Simulation summary

Compound  Case  Theory  Remark  Result
the gas-phase protolysis WF3I3 + HI → WF2I4 + HF  -  transition-state theory with Eckart tunneling on PW6B95-D3(BJ)//ωB97X-D3(BJ)  the same calculation in ωB97M-V missed its lab check on rates  log10 of the rate constant in cm³ molecule⁻¹ s⁻¹ (100 °C, high-pressure limit) -24.3; log10 of the rate constant in cm³ molecule⁻¹ s⁻¹ (200 °C, high-pressure limit) -22.2; log10 of the rate constant in cm³ molecule⁻¹ s⁻¹ (300 °C, high-pressure limit) -20.8; log10 of the rate constant in cm³ molecule⁻¹ s⁻¹ (400 °C, high-pressure limit) -19.8
addition MoOCl4(g) + H2S(g) → Mo(OH)(SH)Cl4(g)  -  transition-state theory with Eckart tunneling on PBE0-D3(BJ)//ωB97X-D3(BJ)  not checked against measurements; may be far slower at low pressure  log10 of the rate constant in cm³ molecule⁻¹ s⁻¹ (100 °C, high-pressure limit) -29.2; log10 of the rate constant in cm³ molecule⁻¹ s⁻¹ (200 °C, high-pressure limit) -25.9; log10 of the rate constant in cm³ molecule⁻¹ s⁻¹ (300 °C, high-pressure limit) -23.7; log10 of the rate constant in cm³ molecule⁻¹ s⁻¹ (400 °C, high-pressure limit) -22.2
homogeneous gas-phase protolytic reaction between Rh(CH3O)F5 and CH3OH producing Rh(CH3O)2F4 and HF  -  transition-state theory with Eckart tunneling on r²SCAN-D4//ωB97X-D3(BJ)  the same calculation in ωB97M-V missed its lab check on rates; spin-contaminated; a ground state's spin is unsure; needs a change of spin, so may be far slower; another path, which needs no crossing of spins, may set the rate; overstated, as the saddle lies below the reactants  log10 of the rate constant in cm³ molecule⁻¹ s⁻¹ (100 °C, quartet path, high-pressure limit) -16.7; log10 of the rate constant in cm³ molecule⁻¹ s⁻¹ (200 °C, quartet path, high-pressure limit) -15.9; log10 of the rate constant in cm³ molecule⁻¹ s⁻¹ (300 °C, quartet path, high-pressure limit) -15.3; log10 of the rate constant in cm³ molecule⁻¹ s⁻¹ (400 °C, quartet path, high-pressure limit) -14.9
homogeneous gas-phase silylation step IrCl(CO)3 + Si2Cl6 → Ir(SiCl3)(CO)3 + SiCl4  -  transition-state theory with Eckart tunneling on PBE0-D3(BJ)//ωB97X-D3(BJ)  not checked against measurements  log10 of the rate constant in cm³ molecule⁻¹ s⁻¹ (100 °C, high-pressure limit) -30.4; log10 of the rate constant in cm³ molecule⁻¹ s⁻¹ (200 °C, high-pressure limit) -27.3; log10 of the rate constant in cm³ molecule⁻¹ s⁻¹ (300 °C, high-pressure limit) -25.3; log10 of the rate constant in cm³ molecule⁻¹ s⁻¹ (400 °C, high-pressure limit) -23.8
SiH(CH3)3 + CH3 → SiH(CH2)(CH3)2 + CH4 (abstraction, gas phase)  -  transition-state theory with Eckart tunneling on PW6B95-D3(BJ)//ωB97X-D3(BJ)  -  log10 of the rate constant in cm³ molecule⁻¹ s⁻¹ (100 °C, high-pressure limit) -17.4; log10 of the rate constant in cm³ molecule⁻¹ s⁻¹ (200 °C, high-pressure limit) -16.6; log10 of the rate constant in cm³ molecule⁻¹ s⁻¹ (300 °C, high-pressure limit) -15.9; log10 of the rate constant in cm³ molecule⁻¹ s⁻¹ (400 °C, high-pressure limit) -15.4
homogeneous gas-phase protolytic reaction between HfI4 and CH3SH producing Hf(CH3S)I3 and HI  -  transition-state theory with Eckart tunneling on CCSD(T)//ωB97X-D3(BJ)  the same calculation in ωB97M-V missed its lab check on rates; its basis overbinds saddles with such heavy atoms, so the barrier is probably too low  log10 of the rate constant in cm³ molecule⁻¹ s⁻¹ (100 °C, high-pressure limit) -22.6; log10 of the rate constant in cm³ molecule⁻¹ s⁻¹ (200 °C, high-pressure limit) -20.7; log10 of the rate constant in cm³ molecule⁻¹ s⁻¹ (300 °C, high-pressure limit) -19.5; log10 of the rate constant in cm³ molecule⁻¹ s⁻¹ (400 °C, high-pressure limit) -18.5
the gas-phase insertion RhCl3 + SiHCl → Rh(SiHCl2)Cl2  -  transition-state theory with Eckart tunneling on CCSD(T)//ωB97X-D3(BJ)  the same calculation in ωB97M-V missed its lab check on rates; in ωB97M-V at 300 °C it's limited by collisions, so only an upper bound; a ground state's spin is unsure; overstated, as the saddle lies below the reactants; may be far slower at low pressure; its basis overbinds saddles with such heavy atoms, so the barrier is probably too low  log10 of the rate constant in cm³ molecule⁻¹ s⁻¹ (100 °C, high-pressure limit) -9.5; log10 of the rate constant in cm³ molecule⁻¹ s⁻¹ (200 °C, high-pressure limit) -9.5; log10 of the rate constant in cm³ molecule⁻¹ s⁻¹ (300 °C, high-pressure limit) -9.4; log10 of the rate constant in cm³ molecule⁻¹ s⁻¹ (400 °C, high-pressure limit) -9.4
the gas-phase abstraction RhH(PF3)4 + H → Rh(PF3)4 + H2  -  transition-state theory with Eckart tunneling on PW6B95-D3(BJ)//ωB97X-D3(BJ)  not checked against measurements  log10 of the rate constant in cm³ molecule⁻¹ s⁻¹ (100 °C, high-pressure limit) -10.4; log10 of the rate constant in cm³ molecule⁻¹ s⁻¹ (200 °C, high-pressure limit) -10.4; log10 of the rate constant in cm³ molecule⁻¹ s⁻¹ (300 °C, high-pressure limit) -10.3; log10 of the rate constant in cm³ molecule⁻¹ s⁻¹ (400 °C, high-pressure limit) -10.3
the gas-phase protolysis WBr5 + (CH3)3CNH2 → W((CH3)3CNH)Br4 + HBr  -  transition-state theory with Eckart tunneling on PBE0-D3(BJ)//ωB97X-D3(BJ)  the same calculation in ωB97M-V missed its lab check on rates; strong spin-orbit coupling is left out  log10 of the rate constant in cm³ molecule⁻¹ s⁻¹ (100 °C, high-pressure limit) -18.2; log10 of the rate constant in cm³ molecule⁻¹ s⁻¹ (200 °C, high-pressure limit) -17.8; log10 of the rate constant in cm³ molecule⁻¹ s⁻¹ (300 °C, high-pressure limit) -17.4; log10 of the rate constant in cm³ molecule⁻¹ s⁻¹ (400 °C, high-pressure limit) -17.2
gas-phase ligand-exchange reaction IrCl(CO)3 + SiH2I2 → IrI(CO)3 + SiH2ClI  -  transition-state theory with Eckart tunneling on r²SCAN-D4//ωB97X-D3(BJ)  not checked against measurements  log10 of the rate constant in cm³ molecule⁻¹ s⁻¹ (100 °C, high-pressure limit) -22.3; log10 of the rate constant in cm³ molecule⁻¹ s⁻¹ (200 °C, high-pressure limit) -20.9; log10 of the rate constant in cm³ molecule⁻¹ s⁻¹ (300 °C, high-pressure limit) -20.0; log10 of the rate constant in cm³ molecule⁻¹ s⁻¹ (400 °C, high-pressure limit) -19.3
homogeneous gas-phase step Rh(Me-amd)(CO)2 + Cl ⟶ Rh(CH3NC(CH3)NCH2)(CO)2 + HCl, with Me-amd = N,N'-dimethylacetamidinate  Me-amd: N,N'-dimethylacetamidinate  transition-state theory with Eckart tunneling on PBE0-D3(BJ)//ωB97X-D3(BJ)  not checked against measurements; in ωB97M-V at 300 °C it's limited by collisions, so only an upper bound; overstated, as the saddle lies below the reactants  log10 of the rate constant in cm³ molecule⁻¹ s⁻¹ (100 °C, high-pressure limit) -9.4; log10 of the rate constant in cm³ molecule⁻¹ s⁻¹ (200 °C, high-pressure limit) -9.3; log10 of the rate constant in cm³ molecule⁻¹ s⁻¹ (300 °C, high-pressure limit) -9.3; log10 of the rate constant in cm³ molecule⁻¹ s⁻¹ (400 °C, high-pressure limit) -9.3
homogeneous gas-phase protolytic reaction between RuCl2(CO)3 and HCOOH producing Ru(HCOO)Cl(CO)3 and HCl  -  transition-state theory with Eckart tunneling on ωB97M-V//ωB97X-D3(BJ)  this method missed its lab check on rates; overstated, as the saddle lies below the reactants  log10 of the rate constant in cm³ molecule⁻¹ s⁻¹ (100 °C, high-pressure limit) -10.1; log10 of the rate constant in cm³ molecule⁻¹ s⁻¹ (200 °C, high-pressure limit) -11.1; log10 of the rate constant in cm³ molecule⁻¹ s⁻¹ (300 °C, high-pressure limit) -11.8; log10 of the rate constant in cm³ molecule⁻¹ s⁻¹ (400 °C, high-pressure limit) -12.2